Calculated properties

PBEsol on HSE06 geometries gives Al on Ga's site next to interstitial N in wurtzite GaN (P63mc) (charge +2, spin 1/2, about C1 symmetry, nucleus: Ga with 4 N at 1.92 to 1.97 Å, 5.36 Å from the atom with the most spin) a ⁶⁹Ga quadrupole coupling constant of -9.13 MHz and a spin-up minus spin-down electron count in the atom's Voronoi cell of 0.003 electrons.